Computed values

Formula; Space group; System; Method; Remark; Result
2H-WSe2; P63/mmc; P on Se's site next to interstitial H, 2H polytype, at the measured lattice, charge 0, C3v symmetry, atom: the defect's P, with 1 H and 3 W as neighbours; r²SCAN; -; "single-atom spring constant k_max along the stiffest direction with all other atoms clamped 37.6 eV/Å²; on-site force constant along the intermediate principal axis (all other atoms fixed) 16.7 eV/Å²; minimum principal value of the onsite force-constant tensor Φii (all other atoms clamped) 16.4 eV/Å²"
polar orthorhombic (Pca21) ZrO2 with Ti on 25% of the cation sites; -; stress-free, one quasi-random Zr24Ti8O64 cell, uniform polarization reversal with the polar and spacer layers swapping roles; r²SCAN+rVV10; not checked against measurements; "polarisation switching barrier 15.6 meV per formula unit; relative energy of the reversed state (initial state = 0, dopants not redistributed) -17.5 meV per formula unit; spontaneous polarization Ps (half the switched charge along c) 36.1 μC/cm2"
gaseous WCl4(OH)⁻; -; triplet, anion of: tetrachloro(hydroxo)tungsten; ωB97X-D3(BJ); -; "highest Cl Hirshfeld spin population 0.12; OH ligand Hirshfeld spin population 0.05"
CH2C(O)O(ads) → CHC(O)O(ads) + H(ads) on the Mo(110) surface; -; -; harmonic transition-state theory on r²SCAN+rVV10//rev-vdW-DF2; the same calculation in rev-vdW-DF2 missed its lab check on barriers; "log10(kf/s⁻¹) at 200 °C 2.8; log10(kf/s⁻¹) at 300 °C 4.8; log10(kf/s⁻¹) at 400 °C 6.2; log10 of the reverse rate constant in s⁻¹ at 300 °C, per site at unit coverages 3.3"
decomposition of adsorbed CH3N(C)CH2CNC to adsorbed CH3N(C)CH2C and adsorbed CN on the Ni(111) surface; -; -; RPBE//rev-vdW-DF2; -; activation barrier relative to the adsorbed reactant 0.45 eV
α-cristobalite SiO2(101) with 4.9 single silanols per nm²; -; "C atom (in C6H17N2OZr; bonded to 3 H and C; one of 2 alike) of the adsorbed product of the step O-Zr(NEtMe)3* + H2O → O-Zr(NEtMe)2(OH)* + HNEtMe (earlier: Zr(NEtMe)4 binds at O-H and loses NEtMe as HNEtMe), coverage 0.61 per nm²"; r²SCAN on r²SCAN+rVV10 geometries; the product may have lower forms; "atoms-in-molecules (AIM) charge on C in the ground state 0.12 e; C Bader charge (core-hole state, incl. hole charge) -1.08 e; number of electrons gained by the adsorbate on core-hole formation from Bader analysis, which overestimates the charge transfer 0.05; max–min spread in initial-state C 1s chemical shifts among like atoms 0.26 eV"
cubic Y₂O₃; Ia3̄, cubic; manganese-for-yttrium substitution, ground-state configuration in each charge state; HSE06; "the supercell may bias an open shell's anisotropy; not checked against measurements"; "(0/-1) charge transition level above the VBM at -1.5% hydrostatic volume change 2.866 eV; (0/-1) charge transition level above the VBM at +1.5% hydrostatic volume change 2.635 eV; charge transition level ε(0/-1) relative to the VBM at -2% biaxial strain in the (001) plane, most favorable defect orientation 2.936 eV; charge transition level ε(0/-1) relative to the VBM at +2% biaxial strain in the (001) plane, most favorable defect orientation 2.650 eV; (0/-1) charge transition level above the VBM at -1% strain under uniaxial stress along [110], most favorable defect orientation 2.826 eV; (0/-1) charge transition level above the VBM at +1% strain under uniaxial stress along [110], most favorable defect orientation 2.732 eV"
amorphous HfO2 with 6.7 OH per 100 Å² of surface; -; "reaction O-H* + Hf(MeCp)2Me(OMe) → O-Hf(MeCp)2(OMe)* + CH4 (Hf(MeCp)2Me(OMe) = methoxo(methyl)bis(methylcyclopentadienyl)hafnium) at a full inhibitor layer of (dimethylamino)trimethylsilane (bound by SiMe3(NMe2) + H* → SiC3H9* + C2H7N; 2.5 per nm²), 1.19 nm² surface unit cell, gas-phase pressure of 10 Pa"; transition-state theory on HSE06-D3(BJ)//r²SCAN+rVV10; "not checked against measurements; a spectator ligand has slipped on or left its metal; a surface atom is drawn up, over an unknown barrier; one patch of a glass that a learned potential made; with estimated vibrations"; "log10 of the net rate per site in s⁻¹ at 150 °C, ignoring competing reactions -25.9; log10 of the net rate per site in s⁻¹ at 250 °C, ignoring competing reactions -21.8; log10 of the net rate per site in s⁻¹ at 350 °C, ignoring competing reactions -19.1"
surface decomposition of CH3C* to CH2C* + H* on the Si termination of CoSi2(111); -; -; optB88-vdW//rev-vdW-DF2; the same calculation in rev-vdW-DF2 missed its lab check; activation barrier relative to the adsorbed reactant 0.93 eV
monoclinic polymorph of ZrO2 (space group P21/c); -; in-plane cell vectors of the polar phase's (111) plane scaled by +3% biaxial strain, own orientation of lowest energy; r²SCAN+rVV10; not checked against measurements; "mean strain-clamped static permittivity, electronic plus ionic 21.5; clamped out-of-plane static dielectric constant, long axis tilted ~55° and 2-fold axis ~55° from the film normal, the normal lying within the obtuse angle 21.7; mean optical dielectric constant 5.02; smallest principal value of εr^S (static) 17.7; intermediate principal static dielectric constant (strain-clamped) 22.6; largest eigenvalue of the static dielectric tensor at fixed strain 24.3"
the aqueous cleavage of the Si-N bond of Si(NH2)3-NH2 (a cluster model of silicon nitride) by HCl; -; 3 further explicit waters, etchant at 1 mol/L, its parts already together, direct path with no adduct; ωB97M-V/SMD//B3LYP-D4; "this method missed its lab check; a lower path may exist; ωB97M-V's Si-N barriers are far below those from measured etch rates"; "ΔE‡_elec(gas) contribution to ΔG‡ (25 °C) 42.5 kJ/mol; continuum solvation component of the Gibbs free energy barrier at 25 °C 12.8 kJ/mol; zero-point energy contribution to the Gibbs free energy of activation at 25 °C -5.1 kJ/mol; thermal enthalpy contribution to ΔG‡ at 25 °C 0.7 kJ/mol; −TΔ‡S (25 °C) -1.4 kJ/mol"
amorphous In-Ga-Zn oxide (In:Ga:Zn = 1:1:2); -; "O atom (bonded to 1 In, 1 Ga and 2 Zn; 2.46 Å from the defect) at interstitial H (charge +1; as a hydroxyl; nearest metals Zn at 2.3 Å, In at 2.6 Å, In at 2.8 Å, Ga at 2.8 Å and Zn at 3.3 Å)"; HSE06 on r²SCAN geometries; "such values missed their lab check; a learned potential made the glass"; oxygen-17 quadrupolar coupling C_Q -3.74 MHz
bare Ge(100) slab with p(2×2) dimer buckling; -; "C atom (in CH3; bonded to 3 H, and to Ge of the surface) of reacted InMe3 (split into C2H6In (on Ge) and CH3 (on Ge)), adsorbed at an areal density of 0.78/nm²"; PBEsol ΔSCF on r²SCAN+rVV10 geometries; "its lab check passed, but had no case like this; other products may be lower"; C 1s BE (vs. E_vac of the adsorbate-free surface, one-point calibration to experiment) 288.60 eV
ZrO2:Pb (9.38 cat%) in the monoclinic P21/c phase with compensating V_O on 4.69% of sites; -; relaxed lattice parameters and positions (zero stress), one Zr29Pb3O61 SQS, no configurational averaging; HSE06 on r²SCAN+rVV10 geometries; not checked against measurements; energy referenced to the polar Pca21 structure -14.9 meV per formula unit
Cl on O's site in amorphous In-Ga-Zn oxide (In:Ga:Zn = 5:1:6); -; mean over sites, Fermi level at the conduction band minimum, against ½Cl2 and ½O2; HSE06 (relaxed in HSE06); "a learned potential made the glass; not checked against measurements; some sites trap no further electrons"; defect formation energy E^f[X^q] for q = +1 1.38 eV
hydrolytic cleavage in water of the silicon–chlorine bond on a halogen-etched silicon surface modeled as a SiH(SiH3)2–Cl cluster; -; 3 additional explicit water molecules, pure water, associative mechanism; LC-ωPBE-D3(BJ)/SMD//B3LYP-D4; "this method missed its lab check; rough, as its top isn't a saddle"; "activation free energy at 25 °C (largest rise from the reactants or any earlier minimum) 27.7 kJ/mol; log10 of the per-bond transition state theory rate in s⁻¹ at 25 °C in pure H2O 7.9"